r2SCAN gives Al₄InY₅ (P4/mmm) a formation enthalpy of -0.5 eV/atom.
HSEsol+SOC predicts that the Ru₃Ta₂La (110) surface (P4/mmm) (thickness t = 8.9 Å) has a theoretical band gap of 0.0 eV.
r2SCAN gives the FeSr₂O₃ (001) surface (Immm) (thickness t = 12.4 Å) an EA of 1.3 eV.
BEEF-vdW predicts that a thin film exposing the (110) face of Fe₂Ge (with a thickness of about 11 Å) has a DOS near EF (about ±0.2 eV) of 0.696 states/eV per atom, a spin polarization ratio near the Fermi energy of -38.01 % and a largest single-site spin moment (m_max) of 2.405 Bohr magnetons.
SevenNet-l3i5 (machine-learned potential) gives the NiCo₂Ru (112̄0) surface (P6̄m2) (thickness t = 5.1 Å) a γ_surf of 2.5 J m-2.
r2SCAN predicts that the Zn_Ga defect in GaSc₃CN (P3̄m1) (substituted fraction x = 1/6) (remark: doubtful: the k-mesh, or the interpolation on it, may be too coarse) has a lattice parameter c of 19.81 Å and a ΔV_atom/V_atom of 0.460 %.
mBEEF predicts that the Pt₂MnZr (100) surface (I4/mmm) (thickness t = 6.0 Å) has a total magnetic moment per atom of 1.1 μB per atom.
HSE06 predicts that a thin film exposing the (100) face of IrRuBaAs₂ (about 8 Å thick, with rhodium in place of the outermost ruthenium) has a DOS near EF (about ±0.2 eV) of 0.419 states/eV per atom.
HSE06 gives the neutral Vac_Sn defect in SnPb₃SSe₃ (Amm2) (supercell of 32 atoms) an average outward displacement of the defect's nearest neighbors of 0.180 Å.
r2SCAN gives the Sb_Si defect in copper zinc silicon sulfide (Cu₂ZnSiS₄) (Pc) (substituted fraction x = 1/4) a total spin magnetic moment of the cell of 1 Bohr magnetons and a largest single-site spin moment (m_max) of 0.139 Bohr magnetons.
LDA predicts that Ir substituting for Rh in LiRhGa2 (Fm-3m) (1 in 8) has a DOS near EF (about ±0.4 eV) of 0.373 states/eV per atom.
HSE06 predicts that Au substituting for Al (site 1 of 2) in D022 TaAl3 (I4/mmm) (1 in 27) has a DOS near EF (about ±0.4 eV) of 0.194 states/eV per atom.